crystal  space group  theory  remark  alloy formation enthalpy from the P3m1 parent compounds NiPTe and NiBiTe [meV atom⁻¹]
Ni2BiPTe2  Pm  DFT-HSE06  doubtful: it includes the strain energy of another functional's geometry  7.279
BiNi₄P₃Te₄  P3m1  revTPSS  doubtful: it includes the strain energy of another functional's geometry  10.16